First-principles data

* Mg2Cr3O8 in P63mc: r²SCAN+U bulk over shear modulus 2.16, longitudinal sound speed 7.84 km/s, transverse sound speed 4.19 km/s, mean sound speed 4.68 km/s, Debye temperature 639 K, minimum lattice thermal conductivity 1.9 W/(m K)